osmium tetroxide (OsO₄) (I4̄2m, tetragonal), under an applied pressure of 2 GPa / HSE06+D3 / lowest ω_opt(Γ) (< 0 if imaginary): 111.3 1/cm